Calculations on Pt2CdZnGa2 [P4/nmm] with r2SCAN yield a ΔEf of -0.5 eV/atom. With r2SCAN, we obtain for YReB2 [Pnma] a cell volume per atom of 13 Å³ per atom. Calculations on Ca5Al2As2S5 [P3m1] with HSE06 yield a calculated smallest valence-to-conduction band separation at the same k-point of 2.61 eV. Calculations on Cs2CaNiBr6 [P-6m2] with r2SCAN yield a largest atom-resolved magnetic moment of 1.56 Bohr magnetons, a μ_0M_s of 0.00 T and a magnetic energy difference ΔE = E_other − EFM (lowest-energy other order) of -3 meV per magnetic atom. With HSE06, we obtain for La3Au3Bi4 [I-43d] a calculated band-gap energy of 0.7 eV. With r2SCAN, we obtain for CaCu3Ni4O12 [Im-3] a net spin moment of 0.1 μ_B/atom. With r2SCAN, we obtain for ZnMn2O3 [Cmc21] a calculated smallest valence-to-conduction band separation at the same k-point of 0.49 eV. Calculations on K2Ce(PO4)2 [I41/amd] with r2SCAN yield a net spin moment of 0.0 μ_B/atom. With r2SCAN+U, we obtain for CsCoCl4 [P21/c] a net spin moment of 0.3 μ_B/atom. Calculations on CsBa2Cr2F11 [I4/mmm] with r2SCAN+U yield a ΔEf of -3.6 eV/atom. Calculations on Bi2Th5S13 [R-3m] with HSE06 yield a calculated smallest valence-to-conduction band separation at the same k-point of 1.53 eV. Calculations on LaThPN4 [P21/m] with r2SCAN+rVV10 yield a net spin moment of 0.0 μ_B/atom. Calculations on AuVF7 [C2/m] with r2SCAN linear response yield a θCW (linear response) of -331 K. Calculations on Sm2Bi [P-62m] with the free ion's multiplets yield a μ_eff (free f ion, 300 K) of 1.6 Bohr magnetons. With r2SCAN+U, we obtain for CaMnTc2O6 [P42/nmc] a ΔEf of -2.2 eV/atom. With r2SCAN, we obtain for NiPd3Be [P4mm] a cell volume per atom of 13 Å³ per atom.